DFT results

| Crystal | Space group | Functional | Result |
|---|---|---|---|
| Na2AuBi | Cmcm, orthorhombic | r2SCAN+rVV10 | principal EFG component V_zz at the Au site -33.8 ×10²¹ V/m²; asymmetry parameter η of the Au EFG tensor 0.72 |
| Ti2AuC | R-3m | r²SCAN | principal EFG component V_zz at the Au site -29.0 ×10²¹ V/m²; asymmetry parameter η of the Au EFG tensor 0.00 |
| Ba2AuScO4 | P4/mmm, tetragonal | r²SCAN | principal EFG component V_zz at the Au site -53.3 ×10²¹ V/m²; asymmetry parameter η of the Au EFG tensor 0.00 |
| Ca5Cu2Au | I4/mcm, tetragonal | r²SCAN | principal EFG component V_zz at the Au site -14.2 ×10²¹ V/m²; asymmetry parameter η of the Au EFG tensor 0.00; magnitude of the Au quadrupole coupling constant 188 MHz; highest Au NQR frequency 93.9 MHz |